Computed values

- tetragonal GeO2, migration of the tin interstitial, path: the lowest for long-range travel along one line, charge +4: r2SCAN (remark: not checked against measurements) ΔP_min, lowest principal value of the transition-state elastic dipole tensor less the orientational average of the ground-state one (P > 0 for expansion) -12.2 eV, middle eigenvalue of ΔP = P_saddle − ⟨P_ground state⟩, with ⟨ ⟩ the average over orientations (positive for lattice expansion) -5.8 eV, highest principal value of the activation elastic dipole tensor (saddle point minus orientation-averaged ground state, positive for expansion) 13.8 eV
- hydroxylated α-Al2O3(0001) (15.3 bridging OH/nm²), surface O atom (bonded to H and 2 Al, and to W of the adsorbate; donating 2 H bonds to O; 0.1 Å below the adsorbate-free surface's top heavy atom; one of 2 alike) beside the adsorbed product of the step O-WCl4* + H2O → O-WCl3(OH)* + HCl (earlier: WCl5 binds at O-H and loses Cl as HCl), coverage 0.73 per nm²: r2SCAN on r2SCAN+rVV10 geometries (remark: the product may have lower forms) Bader charge on O in the ground state -1.46 e, Bader charge on O in the core-hole state, including the charge of the hole -0.97 e, range of initial-state O 1s core-level shifts among like atoms (max − min) 0.14 eV
- rutile TiO2 (P4_2/mnm, #136), substitutional silver impurity at the titanium site, charge -2, spin 1/2, about C2h symmetry, nucleus: Ti with 6 O at 1.87 to 2.05 Å, 3.49 Å from the atom with the most spin, mean of 2 alike: HSE06 site spin magnetisation (Voronoi-cell integration) 0.011 electrons, local p-channel spin population (PAW-sphere projection) 0.001 electrons, d-orbital spin population in the atom's PAW sphere 0.011 electrons
- zinc-blende CdTe (F-43m, #216), substitutional ruthenium impurity at the cadmium site, net spin 0 μB at charge +2 and 1 μB at charge +1: HSE06 generalised configuration coordinate offset ΔQ between the +2 and +1 charge states 5.55 amu^½ Å, maximum atomic displacement between charge states +2 and +1 0.20 Å
- SiH2CH3* on Si-terminated CoSi2(111) precovered by CH3* at 5.4 nm⁻², 1.12 nm² cell: RPBE//rev-vdW-DF2 (remark: the same calculation in rev-vdW-DF2 missed its lab check on clean surfaces; the surface itself rearranges) formation energy E_f with respect to gaseous CH4, SiH4 and H2 0.28 eV, adsorption energy penalty vs. the clean surface (positive = weaker binding) 0.26 eV
- ligand-exchange pathway from MoF5 + BCl3 to MoClF4 + BCl2F in the gas phase: ωB97X-D3(BJ) d(Mo-F) for the reacting bond of reactant 1 1.81 Å, Mayer bond order of the reacting Mo-F bond in the first reactant 0.96, Mo Hirshfeld charge (first reactant) 1.08 e, second reactant's reacting B–Cl bond length 1.74 Å, Mayer bond order of the reacting B-Cl bond in the second reactant 1.33, q(B) (Hirshfeld, second reactant) 0.16 e
- HfO2 (Pca2_1, #29), defect pair of a substitutional silicon impurity at the hafnium site and a substitutional titanium impurity at the hafnium site, charge -3, spin 3/2, about C1 symmetry, nucleus: O with 1 Si at 1.68 Å and 2 Hf at 2.17 to 2.22 Å, 3.65 Å from the atom with the most spin: HSE06 (remark: a state with opposed spins is lower; the ground state is unsure; the electron may be partly the host's own; the sign means little, as η is near 1) e²qQ/h for ¹⁷O 3.15 MHz, EFG asymmetry parameter η 0.95
- indium gallium oxide (amorphous, 1 In per 2 Ga), O atom (bonded to 1 In and 2 Ga; 3.56 Å from the defect) at an O vacancy holding one H (charge -1; as H on metal; the missing O was bonded to 1 In and 2 Ga; nearest metals Ga at 1.6 Å, In at 1.7 Å, Ga at 2.1 Å, Ga at 3.2 Å and Ga at 3.8 Å): r2SCAN (remark: not checked against measurements; a learned potential made the glass; metals trap two of the electrons, and in HSE06 such forms are almost never as stable as charge +1; without the cell's charged background, about 0.2 eV higher per unit of positive charge; with the core hole its sign may differ) initial-state contribution to the O 1s binding energy shift from the average over O atoms in the defect-free film -0.31 eV, initial-state contribution to the O 1s binding energy shift, referenced to the same atom with no defect present -0.10 eV
- bond-breaking step MoOCl4* → MoOCl3* + Cl* on chlorine-precovered molybdenum (110), 8.0 Cl nm⁻², 1.12 nm² cell: harmonic transition-state theory on optB88-vdW//rev-vdW-DF2 (remark: the same calculation in rev-vdW-DF2 missed its lab check on clean surfaces' barriers; the layer rearranges into a higher form than its reference, and a lower one may exist; only an estimate, as no saddle converged) log10 of the backward rate constant in site⁻¹ s⁻¹ at 300 °C and unit coverages 11.9
- reactant complex of the gas-phase insertion MoCp2Cl2 + SiH2 → Mo(SiH2Cl)Cp2Cl, singlet: ωB97X-D3(BJ) Mo–Cl distance (bond broken in the reaction) 2.47 Å, bond order (Mayer) of the Mo–Cl bond broken on going from reactants to products 0.73, d(Mo–Si) for the bond formed by the reaction 3.76 Å, MBO(Mo–Si) for the bond formed during the reaction 0.06, d(Si–Cl) for the bond formed by the reaction 2.33 Å, MBO(Si–Cl) for the bond formed during the reaction 0.62
- amorphous In-Ga-Zn oxide (In:Ga:Zn = 5:1:3), Zn atom (bonded to 4 O; 3.90 Å from the defect) at an O vacancy with one H 3.0 Å away (charge -1; as H on metal; the missing O was bonded to 1 Ga and 2 Zn; the metals nearest to the vacant site are Ga at 1.6 Å, Zn at 1.7 Å, Zn at 2.0 Å, Zn at 3.0 Å and Zn at 3.2 Å): HSE06 on r2SCAN geometries (remark: such values missed their lab check; a learned potential made the glass; it may ionize in a larger cell; metals trap two of the electrons, and in HSE06 such forms are almost never as stable as charge +1) QCC C_Q for Zn-67 23.3 MHz
- clean Ir(111), band of the rock of CH3 bonded to C (mixed with the bend of CH bonded to two C and Ir; 3 modes per cell) at the reacting site after the step Pt(MeCp)Me3 → Pt(MeCp)Me2* + Me*, 1.0 nm² cell: r2SCAN+rVV10 (remark: other bonds also changed, which the equation doesn't show; the product may have lower forms) share of the assigned vibration in the band 35 %
- Ge(111), each top Ge atom capped by one H, after adsorption of 3.2 H nm⁻², 1.25 nm² cell: r2SCAN+rVV10 (remark: a rebuilt layer, which a real surface needn't reach) Bader charge state (average net charge) of newly added H attached to 1 Ge -0.30 e, mean H-Ge bond length for added hydrogen bonded to 1 Ge 1.525 Å
- β-Si3N4(0001) with 6.0 NH2 and 6.0 NH per nm², etch step (*N)2Si(OH)2 + H2O(g) + H2O(g) → (*N)Si(OH)3 + *NH + H2O(g) (H2O breaking the Si-N back bond, with a second H2O as the proton's relay; once the site has reacted with 1 H2O; the site also has a dative bond to *NH2), 1.50 nm² cell: RPBE//r2SCAN+rVV10 (remark: not checked against measurements; other bonds change too) ΔE_rxn (separated reactants → separated products, best site found) -1.49 eV
- indium gallium oxide (amorphous, 1 In per 5 Ga), O atom (neighbours Ga at 1.84 Å (which has 4 O), Ga at 1.88 Å (5 O), In at 2.09 Å (4 O); 2.92 Å from the defect) at an O vacancy with one H 3.9 Å away (charge 0; as H on metal; the missing O was bonded to 1 In and 2 Ga; the metals nearest to the vacant site are Ga at 1.8 Å, In at 1.8 Å, Ga at 2.3 Å, In at 3.3 Å and Ga at 3.5 Å): r2SCAN (remark: a learned potential made the glass; this form is never the stable one in HSE06) s-like net spin within the atom's PAW radius 0.006 electrons, l = 1 projected spin population in the atom's PAW augmentation sphere 0.059 electrons
- Ti2AlN (P6_3/mmc, #194), germanium diffusion via vacancies, on Al's site, paired with a vacancy of Al: r2SCAN (remark: this method missed its lab check; diffusion in real samples may be far faster) activation energy of diffusion with equilibrium vacancies, referenced to bulk Al 3.88 eV
- the aqueous oxidation of the Ga-P bond of Ga(OH)2(H2O)-PH2 (a cluster model of GaP) by H2O2, 2 further explicit waters, etchant at 1 mol/L, multistep oxidation: LC-ωPBE-D3(BJ)/SMD//B3LYP-D4 (remark: this method missed its lab check; the metal has fewer neighbors than in many solids, so may react far more easily than its film; the metal may hold too few waters; ωB97M-V's barriers on metals are below measured ones) activation free energy at 25 °C (largest rise from the reactants or any earlier minimum) 109.4 kJ mol⁻¹, log10 of the reaction rate per bond in 1/s from the Eyring equation at 25 °C with 1 M etchant -6.4
- cubic Sc2O3 (Ia-3, #206), substitutional nitrogen impurity at the oxygen site, net spin 2 μB at charge +3 and 1 μB at charge +2: HISS (remark: one charge is never the lowest (negative U)) generalised configuration coordinate offset ΔQ between the +3 and +2 charge states 1.89 amu^½ Å, maximum atomic displacement between charge states +3 and +2 0.15 Å
- NiAl (Pm-3m, #221), substitutional vanadium impurity at the aluminum site, rich limits set by the pure elements or spontaneous vacancies, ignoring other compounds: r2SCAN (remark: not checked against measurements) solution energy of V under Ni-rich conditions, relative to bulk V -0.04 eV, solution energy of V under Al-rich conditions, relative to bulk V 1.01 eV
- RhSi (Pnma, #62), Zn dissolved, rich limits set by the pure elements or spontaneous vacancies, ignoring other compounds: PBEsol on r2SCAN geometries (remark: the same calculation in r2SCAN missed its lab check) equilibrium activation energy Q for diffusion via Si vacancies in the Rh-rich limit, measured from its lowest-energy site 2.18 eV, equilibrium activation energy Q for diffusion via Si vacancies in the Si-rich limit, measured from its lowest-energy site 5.17 eV
- clean bixbyite Y2O3(111) surface, etch step *Y + *OH + HF(g) → *Y-F + H2O(g) (HF turning OH into H2O; once the site has reacted with 1 HF), 1.94 nm² cell: r2SCAN+rVV10 (remark: not checked against measurements) adsorption energy ΔE_ads of the unreacted species (more negative = more strongly bound) -1.20 eV, E(separated products) − E(separated reactants) -0.57 eV, reaction energy ΔE_r (free reactants to adsorbed products, desorption excluded) -1.48 eV, desorption energy of the gas-phase product 0.92 eV
- the gas-phase dissociation LaH(iPr)2 → LaH(iPr) + iPr: r2SCAN-D4//ωB97X-D3(BJ) (remark: not checked against measurements) ΔE_diss(0 K) 2.30 eV
- an O vacancy with added N near the interface of amorphous Al2O3 on amorphous In3GaZn2O8, 0.4 Å into the amorphous Al2O3 from interface 2: HISS (remark: one site in one model; includes a wider rearrangement of the stack; an unsure charge correction; the same calculation in HSE06 missed its lab check) trap energy E_T − E_V for the +5/+4 transition, with respect to the a-In3GaZn2O8 valence band 1.57 eV
- single Fe adatom on bare α-quartz SiO2(0001), closed by siloxane bridges: r2SCAN+rVV10 (remark: this method missed its lab check on barriers; a lower route may have been missed) activation energy for adatom hopping along the easiest direction 0.134 eV, activation energy for surface diffusion by hopping, second-lowest-barrier direction 0.145 eV
- GaN(10-10) with all top-layer Ga and N atoms singly terminated by NH2 and H, respectively, etch step *Ga + *NH + HF(g) + NH3(g) → *Ga-F + *NH-H + NH3(g) (HF splitting its H-F bond over Ga and NH, with NH3 as the proton's relay), 0.99 nm² cell: HSE06-D3(BJ)//r2SCAN+rVV10 (remark: not checked against measurements; a barrierless path may exist; a higher saddle may lie on the way; other bonds change too; the saddle covers only a later part of the step; the saddle covers only part of the step) reverse activation energy from an intermediate 0.73 eV
- S in place of one Si atom 0.4 Å below the Sc-terminated ScSi(010) surface, axes c < a < b, S relaxes off the site: rev-vdW-DF2 h_S above the clean-surface top atomic plane 1.10 Å, shift of S from its lattice site 1.50 Å, d_min(S–Sc) 2.69 Å, AIM atomic charge q_S -1.36 e, largest shift in a host atom's position 0.24 Å
- gaseous ZnFBr, name: bromofluorozinc: G0W0@ωB97X-D3(BJ)//ωB97X-D3(BJ) (remark: not checked against measurements) IE of occupied level 2, numbered from the top with degenerate levels merged 13.0 eV, IE of occupied level 3, numbered from the top with degenerate levels merged 13.9 eV, IE of occupied level 4, numbered from the top with degenerate levels merged 14.6 eV, IE of occupied level 5, numbered from the top with degenerate levels merged 19.0 eV, IE of occupied level 6, numbered from the top with degenerate levels merged 19.1 eV, IE of occupied level 7, numbered from the top with degenerate levels merged 24.5 eV
- inward diffusion of Cl at the Al/Ru-terminated RuAl(110) surface, 1.3 Cl atoms/nm², from its most stable site on the surface to that 2.15 to 4.3 Å deep: rev-vdW-DF2 (remark: not checked against measurements; the saddle leads to a state with a displaced host atom) zero-point-exclusive overall barrier height 6.39 eV, zero-point energy (ZPE) contribution to the activation barrier 0.01 eV, rate prefactor ν at 300 °C 1.2e+12 s⁻¹
- bulk Ga2O3 (C2/m), etch reaction 1/2 Ga2O3(s) + 3 HCl(g) + PEt3(g) → GaCl3(PEt3)(g) + 1.5 H2O(g): ωB97M-V//r2SCAN+rVV10 (remark: only r2SCAN+rVV10 has a lab check's verdict) overall reaction energy, normalised to the number of atoms removed -1.66 eV
- Co at the coincidence interface of Mo(110) with Ru(0001), substituting for Mo 1.2 Å from the interface plane, one solute atom per 1.05 nm², matched at 15:16 surface cells, rotated by 24.7°, Ru strained by 3% and 0.9%: r2SCAN (remark: not checked against measurements; an idealized interface, with no sites tried inside the Ru) energy change on moving the solute from a substitutional site in bulk Mo to the segregation site -0.14 eV
- gaseous GaH2Me, name: dihydrido(methyl)gallium: G0W0@ωB97X-D3(BJ)//ωB97X-D3(BJ) (remark: not checked against measurements) IE of occupied level 2, numbered from the top with degenerate levels merged 11.0 eV, IE of occupied level 3, numbered from the top with degenerate levels merged 14.2 eV, IE of occupied level 4, numbered from the top with degenerate levels merged 15.1 eV, IE of occupied level 5, numbered from the top with degenerate levels merged 22.2 eV, IE of occupied level 6, numbered from the top with degenerate levels merged 26.2 eV
- gas-phase dissociative ionization e⁻ + AsMe2(OiPr) → AsMe2 + OiPr⁺ (rearranged) + 2 e⁻: r2SCAN-D4//ωB97X-D3(BJ) (remark: not checked against measurements) 0 K thermochemical threshold energy 8.60 eV